{"formula": "AlCuTe₂", "sg": "P3̄m1", "case": "neutral missing Cu atom (V_{Cu}), 36-atom cell, from the pure elements", "xc": "PBEsol", "formation energy [eV]": -0.4}
{"formula": "AlGaInSb₃", "sg": "P3m1", "xc": "PBEsol", "remark": "doubtful", "elastic constant C44 [GPa]": 22.66, "Poisson's ratio (Hill average)": 0.296, "Vickers hardness (empirical estimate) [GPa]": 3.476, "longitudinal speed of sound in a polycrystal [km/s]": 3.915, "transverse speed of sound in a polycrystal [km/s]": 2.108, "elastic Debye temperature [K]": 223.5}
{"formula": "Ti₂Zr₂HfN₅", "sg": "I4/mmm", "case": "Cl substituting for N (Cl_{N}) (next to 1 Ti and 5 Zr), 20% Cl", "xc": "PBE", "lattice constant a [Å]": 3.122, "lattice constant c [Å]": 26.89, "mean distance from the doped site to its 6 nearest neighbours [Å]": 2.899, "change in volume per atom [%]": 17.34}
{"formula": "AlTlBr₄", "sg": "C2/m", "case": "two-dimensional crystal, 1 layer", "xc": "LDA", "remark": "doubtful: it includes the strain energy of another functional's geometry", "formation energy [eV/atom]": -1.2}
{"formula": "Al₃As₂Sb", "sg": "I4̄m2", "xc": "HSE06", "computed smallest direct gap [eV]": 1.860}
{"formula": "Pt₂Se₃Te", "sg": "P3m1", "case": "two-dimensional crystal, 2 layers", "xc": "LDA", "remark": "doubtful", "density of states within about 0.2 eV of the Fermi level [states/eV per atom]": 0.242}
{"formula": "Ni₂CoS₄", "sg": "I4₁/amd", "case": "neutral C at an interstitial site (Cᵢ), 28-atom cell", "xc": "PBE", "density of states within about 0.4 eV of the Fermi level [states/eV per atom]": 0.566}
{"formula": "PbHgLa₂Si₂", "sg": "Imm2", "case": "(010) face, 9.1 Å film", "xc": "PBEsol", "mean distance to the nearest neighbour [Å]": 2.745, "distance between the film's outermost nuclei [Å]": 7.670, "shortest distance between two atoms [Å]": 2.566}